First-principles data

Q: What does r2SCAN meta-GGA give for the (100) surface of Mn2AlSi [I4/mmm] (5.6 Å film)?
A: The mean NN distance is 2.549 angstrom, the extent of the slab's atomic coordinates along the surface normal is 4.091 angstrom and the smallest interatomic separation is 2.512 angstrom.

Q: What does r2SCAN meta-GGA give for neutral aluminum on the phosphorus site (Al_{P}) in Ga4AlN4P [Imm2] (relative to the pure elements, supercell of 50 atoms)?
A: The defect formation energy is 2.6 eV.

Task: estimate the DFT-LDA result for VGeSb [P4/nmm].
Answer: mean density of states in a window of roughly ±0.2 eV centred on E_F 0.344 states/eV per atom

Q: What does r²SCAN+D3(BJ) give for neutral lithium in an interstitial position (Li_{i}) in ZrPtSe4 [C2/m] (supercell size: 36 atoms)?
A: The max. displacement of host atoms is 0.095 angstrom.

Q: What does DFT (PBEsol) give for Hg4Zn2Se3S3 [Cm]?
A: The atomic volume is 25 Å³/atom.

Task: estimate the HSE06 hybrid DFT result for a neutral native indium interstitial (In_{i}) in RaIn2P2 [P63/mmc] (supercell size: 30 atoms).
Answer: computed largest energy gap near the Fermi level 0.215 eV and computed ε(lowest unoccupied) − ε(highest occupied) 0.000 eV

Q: What does AM05 give for the (001) surface of AgCuF3 [Pnma] (thickness t = 11.0 Å) (remark: doubtful)?
A: The magnetic moment is 0.0 μ_B/atom.

Q: What does r2SCAN meta-GGA give for a neutral Ba-on-La antisite in BaLa2Se3 [P-3m1] (24-atom cell)?
A: The average outward relaxation of the first-neighbor shell around the defect is 0.101 angstrom and the max. displacement of host atoms is 0.125 angstrom.

Q: What does HSE06 hybrid DFT give for the (010) surface of Ga5P2AsSb2 [Imm2] (thickness t = 8.1 Å)?
A: The ionization energy is 5.0 eV.

Q: What does DFT-LDA give for a (110)-oriented slab of MgNi2Ga (thickness ≈ 8 Å, Sn substituted for the outermost Ga)?
A: The mean density of states in a window of roughly ±0.2 eV centred on E_F is 0.601 states/eV per atom.

Task: estimate the HSE06 hybrid DFT result for a neutral O interstitial in CrPt3 [I4/mmm] (32-atom cell).
Answer: mean density of states in a window of roughly ±0.4 eV centred on E_F 0.630 states/eV per atom, electron spin polarization in an energy window around E_F 0.64 %, total spin magnetic moment of the cell 0.743 μB and largest atomic spin magnetic moment 3.277 μB

Q: What does MS-B86bl give for scandium on a lattice site (Sc_{Sb}) in rhombohedral Sb [R-3m] (3.12% Sc doping)?
A: The mean density of states in a window of roughly ±0.4 eV centred on E_F is 0.244 states/eV per atom.